Simulation summary

Ba-In-Bi compound Ba₂In₃Bi₂, (100)-cut slab, thickness ≈ 12 Å, indices referred to the ordered cell, As substituted for the outermost Bi by r2SCAN meta-GGA -> WF 3.22 eV
tantalum iridium ruthenium silicide (TaIr₂RuSi₂) (space group I4mm) by DFT (PBEsol) -> bulk elastic modulus 291 GPa